PET-OMat-S (machine-learned potential) gives the (10-10) facet of RhCo (P63/mmc, hexagonal) (4.5 Å slab) a surface energy of 2.0 J m-2.